DFT results

Compound, Symmetry, Case, Method, Remark, Result
amorphous TiO2 with 4.1 OH per nm², -, "reaction Ru(tmm)(CO)3 → Ru(tmm)(CO)2* + CO (Ru(tmm)(CO)3 = tricarbonyl(trimethylenemethane)ruthenium) at a full inhibitor layer of acetylacetone (enol) (bound by Hacac + OH* → C5H7O2* + H2O; 2.0 per nm²), less one molecule per cell,, 1.46 nm² cell, gas at 10 Pa", transition-state theory on optB88-vdW//r²SCAN+rVV10, "not checked against measurements; from a constrained structure, not a true saddle; one patch of a glass that a learned potential made; with estimated vibrations", "log10 of the site-normalised net rate (s⁻¹) at 150 °C, parallel reactions not considered -12.0; log10 of the site-normalised net rate (s⁻¹) at 250 °C, parallel reactions not considered -9.9; log10 of the site-normalised net rate (s⁻¹) at 350 °C, parallel reactions not considered -8.4"
"Ag cluster of 5 atoms on the hydroxylated α-Al2O3(0001) surface, with 15.3 bridging OH per nm²", -, "lowest-energy 2D structure, lying flat", r²SCAN+rVV10, the flat form isn't level, minimum Ag–Ag distance within the cluster 2.65 Å; nearest-neighbor distance to a surface O atom 2.31 Å; qB(cluster) 0.07 e; sum of the Hirshfeld spin moments of the cluster atoms 1.0 Bohr magnetons; cluster adhesion energy referenced to the unrelaxed gas-phase cluster in its supported shape (positive means bound) 1.48 eV
rutile GeO2, P42/mnm, "Mg on Ge's site, with the pure elements as reservoirs", hybrid DFT (HSE06), not checked against measurements, formation energy (EF = Eg/2) 0.31 eV; most stable charge state with the Fermi level at midgap -2 e; ΔEf(q = 0) with the Fermi energy at the VBM 2.81 eV; ΔEf(q = -1) with the Fermi energy at the VBM 3.31 eV; ΔEf(q = -2) with the Fermi energy at the VBM 4.12 eV
the gas-phase reaction MoHCl3(PMe3)2 → MoCl2(PMe3)2 + HCl, -, -, transition-state theory on ωB97M-V//PBE0-D3(BJ), not checked against measurements; the products need a change of spin, log10 of the HPL rate constant k∞ in s⁻¹ at 200 °C -5.5; log10 of the HPL rate constant k∞ in s⁻¹ at 300 °C -2.1; log10 of the HPL rate constant k∞ in s⁻¹ at 400 °C 0.2
interstitial hydrogen near the interface between amorphous SiO2 and amorphous InGaZnO4 in model 2, -, "host a-SiO2, depth from interface 2: 0.9 Å, bonded neighbors: 1 O at q = +1, 1 Zn at q = -1, Fermi level: VBM of a-InGaZnO4, reservoir: H2 molecules", DFT (r2SCAN), one site in one model; its depth differs with its charge; not checked against measurements, formation energy of the +1 charge state -2.05 eV
In-Ga-O in the amorphous phase (In:Ga at. ratio 1:2), -, "Ga atom (bonded to 6 O; 3.82 Å from the defect) at an O vacancy holding one H (charge +1; as H on metal; the missing O was bonded to 2 In and 1 Ga; nearest metals Ga at 1.9 Å, In at 2.2 Å, In at 2.4 Å, Ga at 3.0 Å and Ga at 3.4 Å)", DFT (r2SCAN), "not checked against measurements; a learned potential made the glass; without the cell's charged background, about 0.2 eV higher per unit of positive charge; with the core hole its sign may differ", "initial-state Ga 1s binding energy relative to the average for gallium in the defect-free film -0.06 eV; ΔEB(Ga 1s, initial state) with respect to the same site in the defect-free cell 0.35 eV"
"substrate-free ZrO2 film with a thickness of 12 cation layers, cut parallel to the (001) plane of the polar Pca21 crystal", -, "P along c, adsorption of 1 OH⁻ on the P+ surface and 1 H⁺ on the P− surface per 27 Å²", r²SCAN on r²SCAN+rVV10 geometries, not checked against measurements; sensitive to the arrangement of H, vacuum-level shift on going from the negatively to the positively polarised face 0.35 eV
beta-TiCu3, -, "r²SCAN meta-GGA geometry, axes labelled b, c, a from longest to shortest", LAK, -, "(ρ₀λ)_a, constant mean free path 15.6 ×10⁻¹⁶ Ω m²; resistivity–mean free path product for transport along b, constant-λ approximation 8.09 ×10⁻¹⁶ Ω m²; ρ₀λ product along c (constant mean free path approximation) 17.6 ×10⁻¹⁶ Ω m²; resistivity-mean free path product ρλ in the constant-λ approximation (from the orientationally averaged conductivity) 12.3 ×10⁻¹⁶ Ω m²"